{"formula": "the gas-phase ion-pair formation e⁻ + CrCp → Cr⁺ + Cp⁻ + e⁻", "xc": "CCSD(T)//ωB97X-D3(BJ)", "remark": "not checked against measurements", "thermochemical threshold Eth(0 K) [eV]": 7.60}
{"formula": "gas-phase dissociative ionization e⁻ + Mo(NtBu)Me → Mo(NtBu)⁺ + CH3 + 2 e⁻", "xc": "PBE0-D3(BJ)//ωB97X-D3(BJ)", "remark": "not checked against measurements", "thermochemical threshold Eth(0 K) [eV]": 8.75}
{"formula": "reaction NbOBr₃(g) + e⁻ → NbBr₃⁺(g) + O⁻(g) + e⁻", "xc": "r2SCAN-D4//ωB97X-D3(BJ)", "remark": "not checked against measurements", "thermochemical threshold Eth(0 K) [eV]": 13.77}
{"formula": "reaction MoO₂ClBr(g) + e⁻ → MoOClBr⁺(g) + O⁻(g) + e⁻", "xc": "B2GP-PLYP-D3(BJ)//ωB97X-D3(BJ)", "remark": "not checked against measurements", "thermochemical threshold Eth(0 K) [eV]": 13.90}
{"formula": "the gas-phase dissociative ionization e⁻ + TaF2 → TaF⁺ + F + 2 e⁻", "xc": "ωB97M-V//ωB97X-D3(BJ)", "remark": "not checked against measurements; a ground state's spin is unsure", "thermochemical threshold Eth(0 K) [eV]": 14.12}
{"formula": "gas-phase negative ion formation via e⁻ + PO₂H → PO₂⁻ + H", "xc": "r2SCAN-D4//ωB97X-D3(BJ)", "remark": "not checked against measurements", "thermochemical threshold Eth(0 K) [eV]": 0.15}
{"formula": "the gas-phase dissociative electron attachment e⁻ + SiMe3(tBu) → SiMe2(tBu)⁻ + CH3", "xc": "ωB97M-V//ωB97X-D3(BJ)", "remark": "not checked against measurements", "thermochemical threshold Eth(0 K) [eV]": 2.97}
{"formula": "electron-impact ion-pair formation of Cd⁺ and H⁻ from gas-phase CdH", "xc": "CCSD(T)//ωB97X-D3(BJ)", "remark": "not checked against measurements", "thermochemical threshold Eth(0 K) [eV]": 8.90}